Q: What does r2SCAN+rVV10 give for C15H17BrN2O4 in P21?
A: The m*_DOS (electrons) is 9.3 m₀, the effective density of states in the conduction band at room temperature is 7.1e+20 per cm³, the spacing of the two lowest CBs is 0.00 eV, the mh* is 12 m₀, the valence band DOS mass is 7.6 m₀ and the valence band effective density of states Nv at room temperature is 5.2e+20 per cm³.

Task: estimate the DFT (r2SCAN) result for CuK2RbF6 in P21/c.
Answer: m*_DOS (electrons) 33 m₀, effective density of states in the conduction band at room temperature 4.8e+21 per cm³, CB1–CB2 separation within the CBM spin channel 0.00 eV, valence band DOS mass 35 m₀, valence band effective density of states Nv at room temperature 5.2e+21 per cm³ and separation of the two highest valence bands in the VBM spin channel 0.00 eV

Q: What does DFT (r2SCAN) give for SrAl2P4O14 in P-1?
A: The m*_DOS (electrons) is 0.64 m₀, the effective density of states in the conduction band at room temperature is 1.3e+19 per cm³, the spacing of the two lowest CBs is 1.50 eV, the mh* is 6.7 m₀, the valence band DOS mass is 9.0 m₀ and the valence band effective density of states Nv at room temperature is 6.8e+20 per cm³.

Q: What does r2SCAN+U give for VMnO3 in P-1?
A: The m*_DOS (electrons) is 13 m₀, the effective density of states in the conduction band at room temperature is 1.2e+21 per cm³, the CB1–CB2 separation within the CBM spin channel is 0.01 eV, the mh* is 11 m₀, the valence band DOS mass is 14 m₀ and the valence band effective density of states Nv at room temperature is 1.3e+21 per cm³.

Task: estimate the DFT (r2SCAN) result for GdAgS2 in P41212.
Answer: m*_DOS (electrons) 7.2 m₀, effective density of states in the conduction band at room temperature 4.8e+20 per cm³, CB1–CB2 separation within the CBM spin channel 0.00 eV, mh* 1.4 m₀, valence band DOS mass 2.4 m₀ and valence band effective density of states Nv at room temperature 9.5e+19 per cm³

Q: What does r2SCAN+rVV10 give for C4H4N8O2 in P21/c?
A: The m*_DOS (electrons) is 5.8 m₀, the effective density of states in the conduction band at room temperature is 3.5e+20 per cm³, the spacing of the two lowest CBs is 0.03 eV, the mh* is 3.3 m₀, the valence band DOS mass is 6.6 m₀ and the valence band effective density of states Nv at room temperature is 4.3e+20 per cm³.

Task: estimate the DFT (r2SCAN) result for K2Cs2B10O17 in C2/c.
Answer: m*_DOS (electrons) 0.61 m₀, effective density of states in the conduction band at room temperature 1.2e+19 per cm³, spacing of the two lowest CBs 0.88 eV, mh* 4.5 m₀, valence band DOS mass 4.8 m₀ and valence band effective density of states Nv at room temperature 2.6e+20 per cm³

Q: What does DFT (r2SCAN) give for IrLiF6 in R-3?
A: The m*_DOS (electrons) is 19 m₀, the effective density of states in the conduction band at room temperature is 2.1e+21 per cm³, the CB1–CB2 separation within the CBM spin channel is 0.00 eV, the mh* is 27 m₀, the valence band DOS mass is 15 m₀ and the valence band effective density of states Nv at room temperature is 1.4e+21 per cm³.